DFT results

corundum (Al2O3), La-on-Al substitution adjacent to a Hf-on-Al substitution (La_{Al}–Hf_{Al}), spin-1/2 center with charge +2 and roughly C1 symmetry
functional: hybrid DFT (HSE06)
N↑ − N↓ summed over all Al atoms: -0.02 electrons
N↑ − N↓ summed over all Hf atoms: 0.00 electrons
N↑ − N↓ summed over all La atoms: 0.03 electrons
N↑ − N↓ summed over all O atoms: 0.99 electrons